Simulation summary

## 180° domain wall on (100) in polar orthorhombic (Pca21) HfO2, with the tetragonal pattern reversed and the polar layers in register, at -2% biaxial strain across the polar axis
r2SCAN+rVV10 results
mean bond length d_av of Hf away from the domain wall: 2.125 angstrom
mean bond length of Hf at the wall: 2.135 angstrom
mean bond length about Hf atoms at the energy maximum along the wall-migration path: 2.126 angstrom